Calculated properties

MnCuP (Pnma, #62)
functional: r²SCAN
maximum spin moment within an atomic sphere: 3.81 μ_B
energy of the lowest competing magnetic order relative to the lowest altermagnetic order: -65 meV per magnetic atom

SrYbF₅ (C2/c, #15)
functional: r²SCAN
average Bader volume per Sr atom: 16.2 Å3
average Bader volume per Yb atom: 11.3 Å3
average Bader volume per F atom: 13.1 Å3

Pt₉Zn₂Sn (P4/mmm, #123)
functional: r²SCAN
rigidity modulus: 73.6 GPa
Young's modulus: 200 GPa
lateral contraction ratio ν: 0.36
volumetric mass density: 18.2 g/cc
bulk modulus (K): 230 GPa
elastic anisotropy index Aᵁ: 0.40

ZrNiCd (Cmcm, #63)
functional: r²SCAN
R at λ = 450 nm: 53 %
R at λ = 550 nm: 58 %
R at λ = 633 nm: 60 %
R at λ = 650 nm: 59 %

BaAgSb (R3m, #160)
functional: r²SCAN+rVV10
formation energy per atom: -0.82 eV per atom

Co2Ta9S6 (P-62m)
functional: HSE
largest absolute integrated magnetization in any Co atomic sphere: 1.43 μ_B

Ag₂IrO₅ (C2/c, #15)
functional: r²SCAN
real part of the dielectric constant at a wavelength of 633 nm: -6.3
ε″(633 nm): 9.1

C11H12F2N4O3 (P21)
functional: r²SCAN+rVV10
VB1–VB2 splitting: 0.02 eV